According to scalar-relativistic PBE0, an isolated system of one neutral zinc atom and one neutral gallium atom (lowest-lying state found, measured from the free-atom dissociation limit) (remark: not checked against measurements) has an interaction energy (0.6 Å apart) of 807.7 eV, an interaction energy (0.7 Å apart) of 469.0 eV, an interaction energy (0.8 Å apart) of 281.8 eV, an interaction energy (0.9 Å apart) of 171.5 eV, an interaction energy (1 Å apart) of 102.0 eV and an interaction energy (1.1 Å apart) of 62.45 eV.
According to scalar-relativistic Hartree-Fock, an isolated system of one neutral silicon atom and one neutral thallium atom (lowest-lying state found, measured from the free-atom dissociation limit) (remark: not checked against measurements) has an interaction energy (0.25 Å apart) of 10561.0 eV, an interaction energy (0.3 Å apart) of 6782.3 eV, an interaction energy (0.35 Å apart) of 4579.3 eV, an interaction energy (0.4 Å apart) of 3199.1 eV, an interaction energy (0.45 Å apart) of 2281.3 eV and an interaction energy (0.5 Å apart) of 1658.9 eV.
At the scalar-relativistic MP2 level, an isolated pair of neutral C and Al atoms (lowest electronic state found, relative to the separate atoms) (remark: not checked against measurements) shows an interaction energy (1.3 Å apart) of 4.658 eV, an interaction energy (1.4 Å apart) of 1.700 eV, an interaction energy (1.5 Å apart) of -0.422 eV and an interaction energy (1.6 Å apart) of -1.864 eV.
At the scalar-relativistic LDA level, the V + V system (two neutral atoms in free space) (lowest-lying state found, measured from the free-atom dissociation limit) (remark: not checked against measurements) shows an interaction energy (0.5 Å apart) of 991.4 eV, an interaction energy (0.6 Å apart) of 519.7 eV, an interaction energy (0.7 Å apart) of 274.7 eV, an interaction energy (0.8 Å apart) of 150.4 eV, an interaction energy (0.9 Å apart) of 83.79 eV and an interaction energy (1 Å apart) of 46.23 eV.